DFT results

With HSE06@PBE, we obtain for rock-salt PbTe(0 0 1) (slab thickness = 9.7 Å) a calculated band gap of 1.14 eV. In experiments on bulk PbTe (rock-salt, Fm-3m), the band gap is 0.3 eV.
With AM05, we obtain for Ru₉Hg₃B₂C (space group P3̄m1, No. 164) (remark: doubtful: it includes the strain energy of another functional's geometry) an energy of mixing from Ru3HgC and Ru3HgB in the Pm-3m structure of 2.321 meV/atom.
Calculations on an indium substitutional on tin in cubic BaSnO₃ (on 1 of 8 sublattice sites) with DFT (PBE) yield a lattice constant a of 4.196 Å, a mean distance from the doped site to its 6 nearest neighbours of 2.161 Å and a change in volume per atom of 1.259 %.
Calculations on ZnIn2Se4 (space group I-4) with DFT-LDA yield a bulk modulus of 39 GPa.
Calculations on Cu3Au-type PdAu₃ with DFT (PBE) yield a volume of 17.4 Å³ per atom.
Calculations on a neutral sulfur vacancy defect (site 4 of 4) in ordered Hf₀.₅Ti₀.₅S₂ (space group Pc, No. 7) (pure-element reservoirs, 24-atom supercell) with DFT (PBE) yield a formation energy of 1.99 eV.
Calculations on a neutral nitrogen vacancy defect (site 2 of 2) in Hf₅CN₄ (space group Immm, No. 71) (cell size N_atoms = 30) with DFT (PBE) yield a density of states within about 0.4 eV of the Fermi level of 0.277 states/eV per atom.
Calculations on ordered Sr₀.₅Ca₀.₅Te (space group P4/mmm, No. 123) with MACE-MPA-0 (machine-learned potential) yield a volume of 35.5 Å³ per atom.